DFT results

Within r2SCAN meta-GGA, SnGe (space group No. 216) is found to have a compression modulus of 55 GPa.

Within GGA-PBE, MgZnSiGeO₆ (space group No. 146) is found to have a compression modulus of 165 GPa.